gas-phase electron-impact dissociative ionization BHF + e⁻ → H⁺ + BF + 2e⁻ by CCSD(T)//ωB97X-D3(BJ) (remark: not checked against measurements) → thermochemical threshold energy at 0 K 15.55 eV
the gas-phase ion-pair formation e⁻ + SeO2Cl2 → SeO2Cl⁺ (rearranged) + Cl⁻ + e⁻ by B2GP-PLYP-D3(BJ)//ωB97X-D3(BJ) (remark: not checked against measurements) → thermochemical threshold energy at 0 K 8.05 eV
the gas-phase ion-pair formation e⁻ + MoCl3(OMe) → MoCl2(OMe)⁺ + Cl⁻ + e⁻ by ωB97M-V//ωB97X-D3(BJ) (remark: not checked against measurements) → thermochemical threshold energy at 0 K 7.81 eV
the gas-phase dissociative electron attachment e⁻ + NEtMe → CH3CH2NCH2 + H⁻, parent molecule: ethylmethylaminyl radical by PBE0-D3(BJ)//ωB97X-D3(BJ) (remark: not checked against measurements) → thermochemical threshold energy at 0 K 1.00 eV